Simulation summary

PBEsol on HSE06 geometries predicts that Sr on La's site next to Y on La's site in hexagonal La2O3 [P-3m1] (charge 0, spin 1/2, about C1 symmetry, nucleus: La with 7 O at 2.32 to 2.85 Å, 2.85 Å from the atom with the most spin) (remark: a lower, rearranged state exists; the isotropic part lacks core polarization) has a ¹³⁹La isotropic hyperfine coupling constant of -5.74 MHz and a b(¹³⁹La) (A∥ = a_iso + 2b) of 11.3 MHz.